the reaction SiH2F2* → SiH2F* + F* on Si/Ti-terminated C54-TiSi2(131) (axes a < b < c) | optB88-vdW//rev-vdW-DF2 (remark: not checked against measurements) | reaction energy (each species adsorbed separately): -0.95 eV